DFT results

When monoclinic AsCd₂Ge₂P₃ [C2] (+2% strain along [100], no Poisson relaxation) is calculated with r2SCAN+rVV10, the strain energy Es is 3.316 meV per atom and the uniaxial stress (tension positive) is 2.295 GPa.
We ran r2SCAN+D3(BJ)-ATM on rhombohedral BaBi₂O₆Pd [R3] and found that its static dielectric constant is 19.9.
When Mg3Zn2S3Se2 [R3m] (-0.75% uniaxial strain along [1-100]) is calculated with DFT (PBEsol), the atomic volume is 22.5 Å³/atom.
When orthorhombic Ca₂S₂Se₂Sn [Pbam] is calculated with SevenNet-0 (machine-learned potential), the polycrystalline shear modulus in the Voigt-Reuss-Hill approximation is 16.47 GPa, the VRH-averaged elastic modulus E is 40.61 GPa, the ω_max(Γ) of the simulation cell is 246.0 cm-1, the enthalpy of mixing ΔH_mix from the Pbam end members Ca₂SnS₄ and Ca₂SnSe₄ is -23.28 meV per atom, the Poisson's ratio (Voigt–Reuss–Hill average) is 0.233 and the longitudinal sound velocity vl (polycrystalline) is 3.456 km s⁻¹.
When La2CP3 [Imm2] is calculated with MS0, the ΔEf is -0.67 eV per atom.
We ran DFT (PBEsol) on monoclinic Al₇Pt [P2/m] (remark: without LO-TO splitting) and found that its highest Γ-point phonon frequency is 362 cm-1.
When Al4As3Sb [Pmm2] (+0.5% biaxial strain in the (001) plane) is calculated with DFT (PBEsol), the lowest q = 0 optical phonon frequency ν_opt (minus sign if imaginary) is 65.43 cm-1, the isotropic average of the lattice thermal conductivity tensor at 300 K is 36.22 W m⁻¹ K⁻¹ and the mean κ_lat of the monoisotopic crystal at T = 300 K is 36.59 W m⁻¹ K⁻¹.
We ran PET-MAD-S 1.6 (machine-learned potential) on monoclinic AuCl₂Cs₄H [P2/m] (+1.5% strain along [010], no Poisson relaxation) (remark: without LO-TO splitting) and found that its highest Γ-point phonon frequency is 416 cm-1.
When monoclinic AgLa₂NaTe₄ [P2/m] is calculated with r2SCAN meta-GGA (remark: doubtful), the me* is 0.55 m_e.
When orthorhombic Be₂Cd₃STe₄ [Imm2] (at p = 2 GPa) is calculated with r2SCAN meta-GGA, the lowest q = 0 optical phonon frequency ν_opt (minus sign if imaginary) is 27.53 cm-1, the mean electronic dielectric constant ε∞ is 7.237 and the static refractive index n(0) averaged over directions is 2.690.
When InAl2SbAs2 [Cm] is calculated with r2SCAN meta-GGA, the ΔEf is -0.43 eV per atom.
We ran DFT (PBEsol) on YScN2 [R3m] and found that its ΔEf is -1.90 eV per atom.
We ran HSE06 hybrid DFT on cubic TiW₂ [Fd3̄m] (remark: doubtful: it includes the strain energy of another functional's geometry) and found that its relative energy E_rel (reference: P3̄m1 structure) is 92.82 meV per atom.
When trigonal O [P3₂21] is calculated with HSE06+D3, the calculated direct gap Eg,dir is 6.606 eV.
When NaBaSb [P4/nmm] is calculated with PET-OMat-S (machine-learned potential), the single-crystal elastic constant C44 is 16.24 GPa, the Poisson's ratio (Voigt–Reuss–Hill average) is 0.235, the longitudinal sound velocity vl (polycrystalline) is 3.289 km s⁻¹, the transverse elastic wave velocity in the polycrystal is 1.937 km s⁻¹ and the Debye temperature from elastic wave velocities is 193.2 K.
When GaVO4 [F-43m] is calculated with DFT (PBEsol), the Poisson's ratio (Voigt–Reuss–Hill average) is 0.408, the longitudinal sound velocity vl (polycrystalline) is 7.209 km s⁻¹, the transverse elastic wave velocity in the polycrystal is 2.836 km s⁻¹ and the Debye temperature from elastic wave velocities is 340.0 K.